DFT results

Formula  Symmetry  Case  Method  Remark  Result  experiment
GaAlNAs  P3m1  germanium-on-arsenic substitution (GeAs), 1-in-9 replacement  PBE  -  unit-cell parameter a 3.599 angstrom; c-axis lattice parameter 6.083 angstrom; ⟨d⟩ from the doped site to its 4 NNs 2.417 angstrom; relative change in mean atomic volume -0.324 %  -
TiCoGe  P-62m  -  PBEsol  -  ΔH_f -0.67 eV atom⁻¹  -
rocksalt silver chloride(110)  Fm-3m  3.8 Å thick layer  HSE06  -  computed E_g^dir 3.216 eV  bulk AgCl (Fm-3m): smallest direct gap 5.15 eV (single crystal, direct transition at zone centre)
BiSbSeTe2  R3m  2D sheet, layer count 2  PBE+D3(BJ)  doubtful  ionization potential 4.96 eV  -
vanadium(III) oxychloride  -  2D sheet  revPBE  -  vacuum work function 5.20 eV  -
VTaNbC3  P3m1  titanium-on-niobium substitution (Ti_Nb), 1-in-4 replacement  PBEsol  doubtful: the cells may differ in a second way, such as a distortion that only some of them made, so their differences needn't come from the stated change  substitution energy E_sub -0.85 eV  -
hcp Ge  P63/mmc  (0001) surface, 10.0 Å film  LDA  -  DOS within ~0.2 eV of E_F 0.479 states/eV per atom  -
Ta3CN2  Amm2  -  PBE  -  ΔH_f -0.89 eV atom⁻¹  -
Cd3ZnO4(010)  C2/m  8.2 Å thick layer  r2SCAN  -  surface energy γ 1.46 J/m^2  -
CuAl  R-3m  (11-20) surface, 4.1 Å film  PBEsol  -  DOS within ~0.2 eV of E_F 0.611 states/eV per atom  -
zincblende aluminum phosphide(110)  -  5.8 Å thick layer  PBE  doubtful: it includes the strain energy of another functional's geometry  surface energy γ 0.96 J/m^2  -
Mo4SSe7  P3m1  neutral selenium on the molybdenum site (SeMo) (site 4 of 4), 36-atom simulation cell, with respect to the elemental phases  MACE-MPA-0+D3(BJ) (machine-learned potential)  -  energy of formation 4.15 eV  -
dhcp aluminum(10-10)  -  9.9 Å thick layer  LDA  -  vacuum work function 4.00 eV  Al (Fm-3m): work function 4.28 eV (clean metal electrode)
Pd3SeS5  -  2D sheet  HSE06  -  computed electronic band gap 1.75 eV  -
SiGe(010)  Amm2  d_slab = 13.9 Å, hydrogen termination  PBE  -  electron affinity χ 3.55 eV  -
CdZnSe2  R3m  -  PET-OMAD-S (machine-learned potential)  -  volume 25.2 Å3/atom  -